| crystal | space group | theory | remark | result |
|---|---|---|---|---|
| Sc2Ru5GeB2 | P4/mbm | r²SCAN | - | mean atomic volume 13 A^3/atom |
| CuInZr2 | P4/mmm | r²SCAN | metallic, and in good metals electrons carry most of the heat | B/G 2.60; longitudinal speed of sound 4.67 km/s; transverse acoustic velocity 2.35 km/s; average speed of sound 2.64 km/s; TD 292 K; minimum lattice contribution to the thermal conductivity 0.72 W/m·K |
| Ba2Ge3Pt4Sn | P-4m2 | r²SCAN | - | mean atoms-in-molecules (AIM) basin volume for Ba 23.8 Å3; mean atoms-in-molecules (AIM) basin volume for Pt 24.5 Å3; mean atoms-in-molecules (AIM) basin volume for Sn 19.6 Å3; mean atoms-in-molecules (AIM) basin volume for Ge 17.2 Å3 |
| SrMgRh2Ga2 | P-3m1 | r²SCAN | - | unscreened free-carrier plasma energy ħω_p 3.83 eV; minimum Drude plasma frequency over polarization directions 1.70 eV; lowest plasmon energy 13.40 eV; quasi-static Q_LSPR (−ε1/ε2) at 633 nm 0.32; percentage of solar radiation absorbed by an opaque slab 41 %; luminous transmittance of a 10 nm thick film 36 % |
| CrPd9Sc2 | P4/mmm | r²SCAN | - | principal component of the electric field gradient at the scandium site -0.11 ×10²¹ V/m²; EFG asymmetry parameter η at the Sc site 0.00; size of the Sc NMR quadrupolar coupling CQ 0.561 MHz; highest ν_NQR(Sc) 0.120 MHz; principal component of the electric field gradient at the chromium site -0.62 ×10²¹ V/m²; EFG asymmetry parameter η at the Cr site 0.00 |
| CuPtRh6 | C2/m | r²SCAN | - | Re(ε) at 633 nm -34; imaginary part of the dielectric function at 633 nm 31 |
| Co4Ge3La2P | P4mm | r²SCAN | - | principal component of the electric field gradient at the phosphorus site 4.92 ×10²¹ V/m²; EFG asymmetry parameter η at the P site 0.00 |
| As4CdMgSn2 | I-4 | r²SCAN+rVV10 | - | G 24.9 GPa; tensile modulus 65.1 GPa; Poisson's ratio 0.31; ρ_calc 5.06 g/cm^3; bulk modulus B 56.4 GPa; universal anisotropy index A^U 0.78 |
| MgMn2Au4Al | P4/mmm | r²SCAN | - | mean atoms-in-molecules (AIM) basin volume for Mg 5.5 Å3; mean atoms-in-molecules (AIM) basin volume for Mn 11.4 Å3; mean atoms-in-molecules (AIM) basin volume for Au 24.1 Å3; mean atoms-in-molecules (AIM) basin volume for Al 7.6 Å3 |
| AgGeTm | P-62m | r²SCAN | - | unscreened plasma frequency 1.37 eV; root mean square (RMS) electron velocity on the Fermi surface 3.92 ×10⁵ m/s; ρ0λ product 112 ×10⁻¹⁶ Ω m²; lowest Drude plasma frequency 0.91 eV; maximum plasma energy ħω_p 2.00 eV; ρλ along the most favorable axis 56.8 ×10⁻¹⁶ Ω m² |
| Mo2Pt5Rh2 | C2/m | r²SCAN | - | minimum rhodium–platinum bond distance d_min 2.70 Å; dNN(Pt–Pt) 2.71 Å; minimum molybdenum–platinum bond distance d_min 2.72 Å |
| Ba2Cu6P3 | P-62m | r²SCAN | - | principal component of the electric field gradient at the barium site 1.97 ×10²¹ V/m²; EFG asymmetry parameter η at the Ba site 0.00; size of the Ba NMR quadrupolar coupling CQ 11.2 MHz; highest ν_NQR(Ba) 5.61 MHz; principal component of the electric field gradient at the phosphorus site 0.72 ×10²¹ V/m²; EFG asymmetry parameter η at the P site 0.05 |
| Au4Ga3 | I4/mmm | r²SCAN | - | unscreened free-carrier plasma energy ħω_p 5.86 eV; minimum Drude plasma frequency over polarization directions 4.10 eV; lowest plasmon energy 10.88 eV; quasi-static Q_LSPR (−ε1/ε2) at 633 nm 0.70; percentage of solar radiation absorbed by an opaque slab 27 %; luminous transmittance of a 10 nm thick film 18 % |
| Co2Ge3Sm3 | Cmcm | r²SCAN | - | non-4f contribution to the total magnetic moment 0.00 μB per formula unit |
| PdTaZr2 | P4/mmm | r²SCAN | - | hyperbolic window width 0.00 eV; average interband ε₂ between 800 and 2500 nm 47 |
| F3Fe2O | Amm2 | r²SCAN+U shifted to the HSE06 gap | - | static index of refraction (electronic only) 1.81; high-frequency relative permittivity 3.26; index of refraction at 589 nm 1.88; birefringence Δn at long wavelengths 0.207; birefringence (λ = 589 nm) 0.273; E_onset (direct absorption, α = 1/μm) 3.21 eV |